* MoTe<sub>2</sub> (R3m), gap: HSE06, wavelength: 2000, thickness: 500: r2SCAN with independent particles and HSE06's gap, at 2000 nm index of refraction at λ = 2000 nm (if hν is below the direct bandgap) 4.14, Δn at 2000 nm (for hν < direct E<sub>g</sub>) 0.592